DFT results

Task: estimate the a dielectric-dependent hybrid + SOC result for the interface of PbTiO$_3$ with NaTa$_x$Sb$_{1-x}$O$_3$ (x = 0.5) grown on Ba$_{0.5}$Pb$_{0.5}$TiO$_3$(001).
Answer: band offset VBM(PbTiO$_3$) − VBM(NaTa$_{0.5}$Sb$_{0.5}$O$_3$) 1.59 eV, theoretical bandgap of PbTiO$_3$ 2.42 eV and theoretical bandgap of NaTa$_{0.5}$Sb$_{0.5}$O$_3$ 4.85 eV

Task: estimate the HSE06 + SOC result for the interface of In$_x$Ga$_{1-x}$P (x = 0.1875) with ZnS$_{1-x}$Te$_x$ (x = 0.1875) grown on In$_{0.125}$Ga$_{0.875}$P(110).
Answer: band offset VBM(In$_{0.1875}$Ga$_{0.8125}$P) − VBM(ZnS$_{0.8125}$Te$_{0.1875}$) 0.378 eV, theoretical bandgap of In$_{0.1875}$Ga$_{0.8125}$P 2.13 eV and theoretical bandgap of ZnS$_{0.8125}$Te$_{0.1875}$ 2.45 eV